Computed values

| compound | system | functional | remark | total electron impact ionisation cross-section at 10 eV [Å²] | total electron impact ionisation cross-section at 12 eV [Å²] | total electron impact ionisation cross-section at 15 eV [Å²] | total electron impact ionisation cross-section at 20 eV [Å²] | total electron impact ionisation cross-section at 30 eV [Å²] | total electron impact ionisation cross-section at 50 eV [Å²] |
|---|---|---|---|---|---|---|---|---|---|
| gaseous CuCl(vtms) | name: chloro(vinyltrimethylsilane)copper | binary-encounter-Bethe (BEB) theory on G0W0 levels//ωB97X-D3(BJ) | not checked against measurements | 0.111 | 0.855 | 2.76 | 7.42 | 14.6 | 21.0 |
| gaseous SiF3(iPr-amd) | name: (N,N'-diisopropylacetamidinato)trifluorosilane | binary-encounter-Bethe (BEB) theory on Hartree-Fock orbitals with an ωB97M-V threshold | not checked against measurements | 0.212 | 0.508 | 1.62 | 6.39 | 15.3 | 24.0 |
| gaseous Al(MeCp)Me2 | name: dimethyl(methylcyclopentadienyl)aluminium | binary-encounter-Bethe (BEB) theory on G0W0 levels//ωB97X-D3(BJ) | not checked against measurements | 0.518 | 1.67 | 4.41 | 10.1 | 18.0 | 24.0 |
| gaseous NEtMe | name: ethylmethylaminyl radical | binary-encounter-Bethe (BEB) theory on G0W0 levels//ωB97X-D3(BJ) | not checked against measurements | 0.0232 | 0.323 | 1.19 | 3.59 | 7.27 | 10.4 |
| gaseous MgCp(iPr) | name: (cyclopentadienyl)(isopropyl)magnesium | binary-encounter-Bethe (BEB) theory on Hartree-Fock orbitals with an ωB97M-V threshold | not checked against measurements | 0.881 | 2.12 | 4.30 | 9.07 | 15.9 | 21.2 |
| gaseous GeClI | name: chloroiodogermylene | binary-encounter-Bethe (BEB) theory on G0W0 levels//ωB97X-D3(BJ) | not checked against measurements | 0.0666 | 1.22 | 3.62 | 6.92 | 10.7 | 12.9 |
| gaseous SH(OMe) | name: hydrido(methoxo)sulfur | binary-encounter-Bethe (BEB) theory on G0W0 levels//ωB97X-D3(BJ) | not checked against measurements | 0.0568 | 0.450 | 1.31 | 3.12 | 5.89 | 8.21 |